Crystal, Space group, System, Method, Result
TiO2-II, Pbcn, +2.4% biaxial strain in the (010) plane, PBEsol, first-shell Ti bond distance (max.) 2.076 Å; strain component in the direction normal to (010) -2.301 %
SbTaS2Se2, P-6m2, -, PBE+D3(BJ), density of states within about 0.2 eV of the Fermi energy 0.599 states/eV per atom
WSiC2, P-4m2, -, LDA, V/N 11.4 A^3/atom
Al2PSb, R3m, ε_biax = +0.8% in the (0001) plane, PBE, softest optical mode frequency at q = 0 (negative if unstable) 78.05 cm-1